Calculations on tetragonal Y2NbVSe8 (yttrium niobium vanadium selenide) (I-4) with r²SCAN (remark: doubtful: the cell and its end members may not have kept one structure) yield a mixing energy relative to YVSe4 and YNbSe4 in the I41/a structure of 2.704 meV per atom.